Computed values

PET-MAD-S 1.6 (machine-learned potential) predicts that fluorite-type CoSi2 [Fm-3m] (-0.75% biaxial strain in the (110) plane) has an energy relative to the unstrained cell of 1.345 meV/atom and a mean in-plane stress, positive in tension of -2.294 GPa. DFT (PBE) gives Pb2ZrSnO6 [R3m] (-0.75% uniaxial strain along [0001]) an energy relative to the unstrained cell of 0.489 meV/atom and a uniaxial stress, positive in tension of -1.156 GPa. SevenNet-0 (machine-learned potential) predicts that Nb3Mo2CN4 [Amm2] (biaxially strained by -0.75% in the (001) plane) has an energy relative to the unstrained cell of 2.277 meV/atom and a mean in-plane stress, positive in tension of -4.520 GPa. r2SCAN meta-GGA gives LaYAl2O6 [R32] (-1% uniaxial deformation along [0001]) an energy relative to the unstrained cell of 1.330 meV/atom and a uniaxial stress, positive in tension of -3.805 GPa. DFT (PBEsol) gives KCdSb [P4/nmm] (biaxially strained by +3% in the (001) plane) (remark: doubtful) an energy relative to the unstrained cell of 7.981 meV/atom. r2SCAN+rVV10 gives TiAsCl [P3m1] (biaxially strained by +2% in the (0001) plane) an energy relative to the unstrained cell of 6.065 meV/atom and a mean in-plane stress, positive in tension of 2.318 GPa. DFT (PBE) predicts that Ruddlesden-Popper Sr2HfO4 [I4/mmm] (biaxially strained by -1.6% in the (100) plane) has an energy relative to the unstrained cell of 7.780 meV/atom and a mean in-plane stress, positive in tension of -4.970 GPa. DFT-LDA predicts that YScAlN3 [P3m1] (-2.4% uniaxial deformation along [1-100]) has an energy relative to the unstrained cell of 6.704 meV/atom and a uniaxial stress, positive in tension of -8.161 GPa. DFT (PBEsol) predicts that CaPdF6 [R-3] (-3% (0001) biaxial strain, out-of-plane dimension fixed) has an energy relative to the unstrained cell of 5.554 meV/atom and a mean in-plane stress, positive in tension of -1.443 GPa. MACE-MPA-0+D3(BJ) (machine-learned potential) predicts that Ta2O5 [Cmmm] (biaxially strained by +0.8% in the (001) plane) has an energy relative to the unstrained cell of 2.866 meV/atom and a mean in-plane stress, positive in tension of 4.005 GPa. MACE-MPA-0 (machine-learned potential) gives CSi3 [R3m] (biaxially strained by -2.4% in the (0001) plane) an energy relative to the unstrained cell of 4.352 meV/atom and a mean in-plane stress, positive in tension of -1.686 GPa. MACE-MPA-0 (machine-learned potential) predicts that Li8PbO6 [R-3] (biaxially strained by -2% in the (11-20) plane) has an energy relative to the unstrained cell of 3.844 meV/atom and a mean in-plane stress, positive in tension of -3.301 GPa. DFT (PBE) gives Ga3PAs2 [P63mc] (+1.6% (10-10) biaxial strain, out-of-plane dimension fixed) an energy relative to the unstrained cell of 5.893 meV/atom and a mean in-plane stress, positive in tension of 2.478 GPa. DFT (PBEsol) predicts that HfZrO4 [P-4m2] (-0.8% biaxial strain in the (001) plane) has an energy relative to the unstrained cell of 2.844 meV/atom and a mean in-plane stress, positive in tension of -4.871 GPa. MACE-MPA-0 (machine-learned potential) gives In2ScGa2AlN6 [Cm] (+0.5% uniaxial deformation along [001]) an energy relative to the unstrained cell of 0.162 meV/atom and a uniaxial stress, positive in tension of 0.787 GPa. MACE-MPA-0 (machine-learned potential) gives TaNbN2 [Imm2] (+1% uniaxial deformation along [001]) an energy relative to the unstrained cell of 1.758 meV/atom and a uniaxial stress, positive in tension of 5.134 GPa. DFT (PBEsol) predicts that WN2 [P63/mmc] (+2.4% uniaxial deformation along [0001]) has an energy relative to the unstrained cell of 14.73 meV/atom and a uniaxial stress, positive in tension of 20.99 GPa. GFN1-xTB (tight binding) predicts that wurtzite InN [P63mc] (+1.6% uniaxial deformation along [0001]) has an energy relative to the unstrained cell of 1.367 meV/atom and a uniaxial stress, positive in tension of 1.570 GPa. PET-OMat-S (machine-learned potential) predicts that V6AlSb [Pm-3] (+3% (111) biaxial strain, out-of-plane dimension fixed) has an energy relative to the unstrained cell of 23.79 meV/atom and a mean in-plane stress, positive in tension of 8.435 GPa. DFT (PBEsol) gives InAlO3 [R32] (+1.5% uniaxial strain along [1-100]) an energy relative to the unstrained cell of 1.752 meV/atom and a uniaxial stress, positive in tension of 3.706 GPa. SevenNet-l3i5 (machine-learned potential) gives SnSi5Ge6 [P3m1] (biaxially strained by -1.5% in the (0001) plane) an energy relative to the unstrained cell of 4.404 meV/atom and a mean in-plane stress, positive in tension of -2.061 GPa. MACE-MPA-0 (machine-learned potential) predicts that HfTi7Si8 [Pm] (+0.5% uniaxial deformation along [010]) has an energy relative to the unstrained cell of 0.217 meV/atom and a uniaxial stress, positive in tension of 0.935 GPa. DFT (PBEsol) predicts that RuNiGa2 [P4/mmm] (applied [100]–[001] shear of +4.5%) (remark: doubtful: it includes the strain energy of another functional's geometry) has an energy relative to the unstrained cell of 8.242 meV/atom. MACE-MPA-0 (machine-learned potential) gives MgNb2O6 [P42/mnm] (-1.5% biaxial strain in the (001) plane) an energy relative to the unstrained cell of 4.744 meV/atom and a mean in-plane stress, positive in tension of -4.308 GPa. DFT-LDA predicts that Mg2Sc2AlGaO8 [Pm] (-0.8% uniaxial deformation along [100]) has an energy relative to the unstrained cell of 0.452 meV/atom and a uniaxial stress, positive in tension of -1.548 GPa. PET-OMAD-S+D3(BJ) (machine-learned potential) predicts that HgMg2SeTe2 [P3m1] (biaxially strained by -1.2% in the (0001) plane) has an energy relative to the unstrained cell of 1.718 meV/atom and a mean in-plane stress, positive in tension of -0.769 GPa. optB88-vdW gives Pb4S3Se [R-3m] (biaxially strained by -3% in the (0001) plane) an energy relative to the unstrained cell of 13.07 meV/atom and a mean in-plane stress, positive in tension of -2.530 GPa. DFT (PBEsol) predicts that LaYTa2O8 [P2] (biaxially strained by -2% in the (010) plane) has an energy relative to the unstrained cell of 10.80 meV/atom and a mean in-plane stress, positive in tension of -6.642 GPa. DFT-LDA gives Si3Ge5 [Cm] (biaxially strained by +1.5% in the (001) plane) an energy relative to the unstrained cell of 4.999 meV/atom and a mean in-plane stress, positive in tension of 2.499 GPa. DFT (PBE) predicts that HfO2 [P42/nmc] (+3% uniaxial strain along [100], other dimensions held) has an energy relative to the unstrained cell of 10.57 meV/atom and a uniaxial stress, positive in tension of 9.572 GPa. MACE-MPA-0 (machine-learned potential) predicts that CoFeNi2 [P4mm] (+1% uniaxial deformation along [001]) has an energy relative to the unstrained cell of 0.587 meV/atom and a uniaxial stress, positive in tension of 1.698 GPa. PET-OMAD-S+D3(BJ) (machine-learned potential) predicts that WS2 [P63/mmc] (biaxially strained by +1.5% in the (0001) plane) has an energy relative to the unstrained cell of 7.305 meV/atom and a mean in-plane stress, positive in tension of 4.601 GPa.